First-principles data

crystal	symmetry	case	method	remark	result	experiment
Sc3Au4	I4/mmm	-	r2SCAN	-	theoretical density 11.27 g/cc; mean NN distance 2.812 Å; unit-cell parameter a 3.583 Å; average Au-site bond length (first coordination sphere) 3.041 Å	-
Mn7Co	I4/mmm	-	PBEsol	-	theoretical density 8.760 g/cc; mean NN distance 2.442 Å; unit-cell parameter a 3.488 Å; c lattice constant 13.82 Å; mean distance between the cobalt site and the 12 closest atoms 2.458 Å	-
CoPdSn6	R-3	-	PBEsol	-	theoretical density 7.860 g/cc; mean NN distance 2.505 Å; unit-cell parameter a 6.078 Å; c lattice constant 17.39 Å; mean distance between the palladium site and the 6 closest atoms 2.665 Å	-
YFeO3	P4mm, tetragonal	-	r2SCAN	not the ground state	theoretical density 4.972 g/cc; mean NN distance 1.975 Å; unit-cell parameter a 3.658 Å; c lattice constant 4.812 Å; shortest distance between iron and a neighbouring atom 1.849 Å	YFeO3 (perovskite, Pnma): density = 5.667 g/cm³ (from unit-cell volume)
LiZnSeH	R-3m	-	HSE06	-	theoretical density 3.871 g/cc; mean NN distance 2.070 Å; unit-cell parameter a 3.882 Å; c lattice constant 30.03 Å; mean distance between the lithium site and the 6 closest atoms 2.572 Å	-
FeCo2Zn3	Cmmm, orthorhombic	-	PBEsol	-	theoretical density 8.682 g/cc; mean NN distance 2.513 Å; unit-cell parameter a 3.591 Å; unit cell dimension b 10.70 Å; c lattice constant 3.682 Å; mean distance between the iron site and the 12 closest atoms 2.555 Å	-
HfMn2Ga4	Immm	-	PBEsol	-	theoretical density 8.976 g/cc; mean NN distance 2.517 Å; unit-cell parameter a 2.952 Å; unit cell dimension b 4.100 Å; c lattice constant 17.34 Å; mean distance between the manganese site and the 7 closest atoms 2.592 Å	-
Cd3BiCl3	Pm, monoclinic	-	r2SCAN	doubtful: the cells may differ in a second way, such as a distortion that only some of them made, so their differences needn't come from the stated change	theoretical density 4.751 g/cc; mean distance between the bismuth site and the 4 closest atoms 2.818 Å	-
SrPbZrVO6	F-43m, cubic	-	r2SCAN	-	theoretical density 6.896 g/cc; mean NN distance 2.121 Å; unit-cell parameter a 8.007 Å; mean distance between the lead site and the 12 closest atoms 2.832 Å	-
A15 Nb3Pt	-	-3% biaxial strain in the (110) plane	r2SCAN	-	theoretical density 11.74 g/cc; mean NN distance 2.623 Å; shortest Pt nearest-neighbour distance 2.824 Å; maximum distance from Pt to its first-shell neighbors 2.942 Å; strain perpendicular to the (110) plane 3.030 %	unstrained Nb3Pt (Pm-3n): density = 11.5 g/cm³
Tl2SnBr6	Fm-3m, cubic	-	r2SCAN	-	theoretical density 5.696 g/cc; mean NN distance 2.862 Å; unit-cell parameter a 10.55 Å; average Br-site bond length (first coordination sphere) 2.614 Å	-
Zr2Sn2FeCo	P42_12, tetragonal	-	PBEsol	-	theoretical density 8.534 g/cc; mean NN distance 2.566 Å; unit-cell parameter a 6.531 Å; c lattice constant 4.877 Å; mean distance between the tin site and the 15 closest atoms 3.099 Å	-
Sn2MnReO6	Fm-3m, cubic	-	PBEsol	doubtful	theoretical density 8.011 g/cc; mean NN distance 2.113 Å; unit-cell parameter a 7.810 Å; mean distance between the tin site and the 12 closest atoms 2.761 Å	-
Ru3CuZn4	Cmcm, orthorhombic	-	r2SCAN	-	theoretical density 9.858 g/cc; mean NN distance 2.566 Å; unit-cell parameter a 6.231 Å; unit cell dimension b 11.72 Å; c lattice constant 5.797 Å; average Ru-site bond length (first coordination sphere) 2.671 Å	-
Y3Ni3Sn	Cmcm, orthorhombic	-	PBEsol	-	theoretical density 6.874 g/cc; mean NN distance 2.616 Å; unit-cell parameter a 4.114 Å; unit cell dimension b 9.802 Å; c lattice constant 13.46 Å; average Ni-site bond length (first coordination sphere) 2.364 Å	-
CaBiF6	P-3	-	PBEsol	-	theoretical density 3.480 g/cc; mean NN distance 2.132 Å; unit-cell parameter a 6.216 Å; c lattice constant 15.53 Å	-